{"formula": "monoclinic sodium ruthenium oxide (Na₃RuO₄)", "sg": "P2/c, #13", "xc": "GGA-PBE", "mean atomic volume [Å^3/atom]": 12}
{"formula": "antiperovskite Y₃InC", "xc": "r²SCAN", "density ρ [g/cm3]": 5.49, "energy above the lowest-energy combination of other phases [meV per atom]": -110, "atomisation energy per atom [eV atom⁻¹]": 5.17, "density of states at the Fermi energy [per eV per atom]": 0.07}
{"formula": "orthorhombic CaRh₂SiB", "sg": "Cmcm, #63", "xc": "r²SCAN", "density ρ [g/cm3]": 6.07, "atomisation energy per atom [eV atom⁻¹]": 5.49, "density of states at the Fermi energy [per eV per atom]": 0.363}
{"formula": "tetragonal Co₅Pd intermetallic", "sg": "P4/mmm, #123", "xc": "r²SCAN", "mean atomic volume [Å^3/atom]": 12}
{"formula": "Cs2PoF6", "sg": "Fm-3m", "xc": "r²SCAN+rVV10", "K_0 [GPa]": 16}
{"formula": "tetragonal calcium iridium germanide (Ca₆Ir₂Ge)", "sg": "I4/mcm, #140", "xc": "r²SCAN", "mean atomic volume [Å^3/atom]": 27}
{"formula": "wurtzite-derived CdGeN₂", "xc": "r²SCAN", "density ρ [g/cm3]": 6.74, "atomisation energy per atom [eV atom⁻¹]": 3.74}
{"formula": "triclinic ZnTh₂HfP₂N₈", "sg": "P1, #1", "xc": "r²SCAN", "density ρ [g/cm3]": 7.72, "atomisation energy per atom [eV atom⁻¹]": 5.81}